{"compound": "Ba2Hf3O8", "space_group": "C2/m", "system": "(110) surface, 11.4 Å film", "method": "PBEsol", "remark": "doubtful: two programs disagree under PBEsol", "theoretical band gap [eV]": 3.53}
{"compound": "Ag8Ge", "system": "film with its surfaces parallel to the (100) planes, approximately 9 Å thick, with Li on the outermost Ag sites", "method": "HSE06", "theoretical band gap [eV]": 0.00}
{"compound": "Rb2VF2Br4", "space_group": "I4/mmm", "system": "(100) surface, 11.2 Å film", "method": "HSE06", "remark": "doubtful: the step to a band edge, which was taken from another method's bands, may not hold here", "theoretical band gap [eV]": 1.91}
{"compound": "Co2AgAl4", "space_group": "R3m, #160", "method": "r2SCAN", "theoretical band gap [eV]": 0.00}
{"compound": "In2AlN3", "space_group": "P-3m1", "system": "(10-10) surface, 5.4 Å film", "method": "HSE06", "theoretical band gap [eV]": 0.00}
{"compound": "ordered Sc0.5Al0.5N(11-20) surface", "space_group": "P3m1, #156", "system": "5.0 Å thick film", "method": "HSE06", "theoretical band gap [eV]": 2.80}
{"compound": "GdF3", "space_group": "Pnma", "method": "HSEsol", "theoretical band gap [eV]": 9.74, "observed": "GdF3 (Pnma): band gap = 11.0 eV (film)"}
{"compound": "InGa2P2Sb", "space_group": "Imm2, #44", "method": "WC", "remark": "doubtful: the gap is so narrow that the bands may be crossed or inverted", "theoretical band gap [eV]": 0.02}
{"compound": "Fe5Ir(100) surface", "space_group": "Cmmm, #65", "system": "6.1 Å thick film", "method": "HISS", "theoretical band gap [eV]": 0.00}
{"compound": "TiGe(001) surface", "space_group": "Cmcm, #63", "system": "16.5 Å thick film", "method": "r2SCAN", "theoretical band gap [eV]": 0.00}
{"compound": "ordered In0.5Ga0.5P0.5As0.5(010) surface", "space_group": "Pmm2, #25", "system": "6.1 Å thick film", "method": "HISS", "theoretical band gap [eV]": 0.84}
{"compound": "Pd3InSn(100) surface", "space_group": "C2/m, #12", "system": "9.7 Å thick film", "method": "HSE06", "theoretical band gap [eV]": 0.00}